Calculated properties

Q: What does r2SCAN + SOC give for La₂SbO₅F [P2₁/c]?
A: The valence-band spin splitting is 0.00 meV, the linear-in-k valence-band spin-splitting parameter is 0.00 eV Å, the spin splitting of the conduction band is 0.00 meV and the linear spin-splitting coefficient of the conduction band is 0.00 eV Å.

Task: estimate the r²SCAN result for YCo(CN)₆ [P6₃/mmc].
Answer: m*_DOS (electrons) 1.6 m0, 300 K effective density of conduction-band states N_C 5e+19 per cm³, energy of the next conduction band above the lowest one 0.06 eV, m_h 4.6 m0, density-of-states mass m_d* for holes 9.4 m0 and N_v at room temperature 7.2e+20 per cm³

Task: estimate the r²SCAN result for Ca2Zn3InAl4 [P-4m2].
Answer: Zn 3d orbital occupancy per atom 9.9, centre of gravity of the occupied Zn 3d states with respect to the Fermi energy -7.59 eV, In 5s orbital occupancy per atom 1.1, centre of gravity of the occupied In 5s states with respect to the Fermi energy -6.45 eV, In 5p orbital occupancy per atom 2.6 and centre of gravity of the occupied In 5p states with respect to the Fermi energy -3.45 eV

Task: estimate the r2SCAN+rVV10 result for CuCrO4 [Imma].
Answer: dE_g/dP -125 meV/GPa, calculated change in band gap per unit volumetric strain 6.31 eV, calculated volume deformation potential of the minimum direct band gap 5.59 eV, logarithmic volume derivative of the magnetic moment -0.03 and bulk modulus 50.4 GPa

Task: estimate the r²SCAN result for Mn₇Al₁₂ [P1̄].
Answer: average Mn Bader charge -1.21 e and average Al Bader charge 0.71 e

Task: estimate the r2SCAN+rVV10 result for C14H18CuN4O14 [P-1].
Answer: N 2p orbital occupancy per atom 2.7, nitrogen 2p band centre (filled states only, valence band top at zero) -6.61 eV, H 1s orbital occupancy per atom 0.5, hydrogen 1s band centre (filled states only, valence band top at zero) -6.77 eV, Cu 3d orbital occupancy per atom 9.2 and copper 3d band centre (filled states only, valence band top at zero) -2.17 eV

Task: estimate the r²SCAN result for Ti₄W₂Ga₃C₃ [C2/c].
Answer: product of resistivity and electron mean free path along the least favourable axis 43.6 ×10⁻¹⁶ Ω m²

Q: What does r2SCAN shifted to the HSE06 gap + SOC give for BiCu₂AlS₄ [I4̄2m]?
A: The ordinary index n_o at 589 nm (E ⊥ c) is 2.75 and the refractive index along the c axis at 589 nm is 3.09.

Q: What does r²SCAN give for Sc₇Zr₂ [Cmcm]?
A: The B_0 is 64 GPa.

Task: estimate the r²SCAN result for BaMg₂Ni₉ [R3̄m].
Answer: product of resistivity and electron mean free path along the least favourable axis 20.5 ×10⁻¹⁶ Ω m² and transport spin polarization P_t 24 %

Task: estimate the r²SCAN result for Ni₉IrPt₂ [P4/mmm].
Answer: shortest Ni–Ir distance 2.53 Å, shortest Ni–Ni bond length 2.53 Å and shortest Ni–Pt distance 2.55 Å

Q: What does r2SCAN+rVV10 give for SrPdPtBi2 [P21/m]?
A: The elastic shear modulus is 17.2 GPa, the Young's modulus E is 48.1 GPa, the Poisson's coefficient ν is 0.40, the density ρ is 10.7 g/cm3, the bulk modulus is 79.2 GPa and the Ranganathan–Ostoja-Starzewski anisotropy index is 0.46.

Task: estimate the r2SCAN+U result for Cs₂NaMnF₆ [C2/m].
Answer: shortest Mn–F distance 1.88 Å, shortest Na–F distance 2.23 Å and shortest Cs–F distance 3.04 Å

Q: What does r²SCAN give for HgCd(SCN)₄ [I4̄]?
A: The magnitude of C_Q(N) is 1.48 MHz, the highest N NQR frequency is 1.34 MHz, the V_zz at the S nucleus is 19.7 ×10²¹ V/m², the asymmetry parameter of the electric field gradient at S is 0.71, the magnitude of C_Q(S) is 33.0 MHz and the highest S NQR frequency is 17.9 MHz.

Task: estimate the r2SCAN+U result for Ca₃Cu₂V₃O₁₂ [I4₁/acd].
Answer: formation energy -2.52 eV/atom

Task: estimate the r²SCAN result for ZrWFe₄ [F4̄3m].
Answer: bare conduction-electron plasma energy E_p 3.55 eV, position of the lowest plasmon resonance 19.86 eV, solar-weighted absorptance of an optically thick sample 39 %, luminous transmittance of a 10 nm thick film 15 % and mean imaginary dielectric constant ε₂ due to interband transitions at wavelengths of 800 to 2500 nm 45

Task: estimate the r²SCAN result for BaCaInGa [F-43m].
Answer: shortest Ba–Ga distance 3.45 Å, shortest Ba–In distance 3.45 Å and shortest Ca–In distance 3.45 Å

Task: estimate the r²SCAN result for Tl2CuGeCl6 [Fm-3m].
Answer: calculated band gap in the presence of spin-orbit coupling 0.00 eV

Task: estimate the r²SCAN result for 9R-BaRuO₃.
Answer: largest sphere-integrated spin magnetic moment 0.98 μB

Task: estimate the r2SCAN+rVV10 result for Pt₂Te₂Se [R3̄m].
Answer: ε_2^inter(3 eV) 12 and ε_2^inter(5 eV) 7.0

Q: What does r²SCAN give for BaAg₉In₄ [I4/mcm]?
A: The formation energy is -0.18 eV/atom.

Q: What does r²SCAN give for Mg3RhIr2Ga3 [P-62m]?
A: The average Mg Bader charge is 1.61 e, the average Rh Bader charge is -1.25 e, the average Ir Bader charge is -1.98 e and the average Ga Bader charge is 0.13 e.

Task: estimate the r²SCAN result for KNa₄Ag₃F₁₂ [Im3̄].
Answer: Ag 4d PDOS at E_F (states/eV/Ag atom) 2.26 and F 2p PDOS at E_F (states/eV/F atom) 0.68

Task: estimate the r2SCAN+rVV10 result for Fr2AgAs [Cmcm].
Answer: average electron effective mass 0.27 m0

Task: estimate the r²SCAN result for Sr₄Ag₃Zn [Pmm2].
Answer: C44 18.3 GPa, C55 16.3 GPa and C66 17.6 GPa

Task: estimate the r2SCAN+rVV10 result for La₄CSe₃ [P2/c].
Answer: average QTAIM atomic volume of La 22.9 Å³, average QTAIM atomic volume of C 22.6 Å³ and average QTAIM atomic volume of Se 32.6 Å³

Q: What does r²SCAN give for FrHgSn [Cm]?
A: The formation energy is -0.25 eV/atom.

Q: What does r²SCAN give for La2AuGa7 [P-4m2]?
A: The mean atomic volume is 20.4 Å³ per atom.

Task: estimate the r²SCAN result for Na₂Mg₂F₇ [Fd3̄m].
Answer: V_zz at the Na nucleus -1.43 ×10²¹ V/m², asymmetry parameter of the electric field gradient at Na 0.00, magnitude of C_Q(Na) 3.60 MHz, highest Na NQR frequency 1.80 MHz, V_zz at the Mg nucleus 0.66 ×10²¹ V/m² and asymmetry parameter of the electric field gradient at Mg 0.00

Task: estimate the r²SCAN result for BaV₂O₄(SeO₃)₂·H₂O [P2₁/c].
Answer: V_zz at the Ba nucleus 8.09 ×10²¹ V/m², asymmetry parameter of the electric field gradient at Ba 0.50, magnitude of C_Q(Ba) 46.2 MHz and highest Ba NQR frequency 24.0 MHz

Task: estimate the r²SCAN result for Cu₃Se₂Cl₂ [P2/m].
Answer: density of states at the Fermi energy 0.38 per eV per atom

Task: estimate the r²SCAN result for Zr5TiIn4 [P4/mmm].
Answer: shortest Zr–Ti distance 3.04 Å, shortest In–In bond length 3.13 Å and shortest Zr–Zr bond length 3.13 Å